Simulation summary

MACE-MPA-0 (machine-learned potential) predicts that Ni₂PtZr₂ in P4/mbm has a compression modulus of 153 GPa. rVV10 gives HSe₂V in R3m a compression modulus of 51 GPa. GGA-PBEsol gives Pt5PdCu6 in P2/m a compression modulus of 220 GPa. GGA-PBEsol gives AsNi₂Sn in Pmmn a compression modulus of 142 GPa. PET-OMat-S (machine-learned potential) predicts that In₆MnZr₃ in Pm has a compression modulus of 83 GPa. GGA-PBEsol predicts that Ag₃Te₄V in P-43m has a compression modulus of 22 GPa. vdW-DF2 gives Mo₄Nb₃Ti in Pmmm a compression modulus of 182 GPa. HSE gives AlTi₅ in Cmmm a compression modulus of 123 GPa. PET-OMat-S (machine-learned potential) predicts that GeS₂Sc₃ in Immm has a compression modulus of 90 GPa. PET-OMAD-S (machine-learned potential) gives Ba₆S₂Se₃ in C2 a compression modulus of 37 GPa. MEAM (force field) predicts that CoFe₄Mn in P3m1 has a compression modulus of 176 GPa. HSE gives AuCsS₂ in P4/mbm a compression modulus of 24 GPa.